Formula, Symmetry, System, Theory, Remark, Result
ScIrO4, P2_1/c, -, r2SCANh, -, magnetic moment per atom 0.00 μ_B/atom
Hg2SiO4, Fddd, -, r2SCAN+D4, -, density 8.36 g/cm3; formation energy with respect to competing phases 11 meV/atom
NaNbO2, P6_3/mmc, -, HSE, -, theoretical minimum direct band gap 2.45 eV; theoretical band-gap energy (incl. SOC) 2.26 eV; density 5.68 g/cm3; formation energy with respect to competing phases -83 meV/atom
BaBi2O6, P-31m, -, "an optimally tuned hybrid (PBE-based, with a spin-orbit correction)", -, theoretical smallest vertical gap minus fundamental gap at the optimally tuned hybrid level 0.03 eV
MgCdSi2As4, I-4, -, HSE, -, theoretical minimum direct band gap 1.90 eV
A15 Mo3Ge, Pm-3n, (210) surface, r²SCAN, -, surface energy 2.66 J/m²
Gd3N2Se, P-3m1, -, r²SCAN, the magnetic order is undecided, magnetic moment per atom 0.00 μ_B/atom
Sc2InS, P63/mmc, -, r2SCAN+rVV10, -, elongation of the equilibrium crystal shape 1.45; equilibrium morphology flatness 1; Wulff area ratio A_{hkl}/A_total for the dominant form 45 %; area-weighted mean surface energy from the Wulff construction 1.233 J/m²; 5 nm particle formation energy -1.144 eV per atom; sphericity of the equilibrium crystal shape 0.93
Hf2PbC MAX phase, -, -, r²SCAN, -, heat of formation -0.72 eV per atom
Fe4Co8Ga3Si, R-3m, -, r²SCAN, -, heat of formation -0.30 eV per atom
CaPd2P2, I4/mmm, (103) surface, r2SCAN+rVV10, -, surface energy 1.14 J/m²
AgMgGaSe3, Cm, neutral gallium vacancy, r2SCAN+rVV10, unsure, vacancy-induced Δμ_tot 0.00 μB